We ran r2SCAN on interstitial Na in IrO2 (space group P42/mnm) (remark: not checked against measurements) and found that its dissolution energy of Na, referenced to bulk Na is 1.12 eV. When Rh2Si (space group No. 62) (Co2Si-type structure, axes b < a < c, in tension along [100], other stresses relaxed) is calculated with r2SCAN, the stored elastic energy at 15% elongation is 59.8 meV atom⁻¹, the stored elastic energy at 17.5% elongation is 80.1 meV atom⁻¹, the stored elastic energy at 18.8% elongation is 90.9 meV atom⁻¹, the stored elastic energy at 20% elongation is 101.6 meV atom⁻¹ and the stored elastic energy at 22.5% elongation is 121.4 meV atom⁻¹.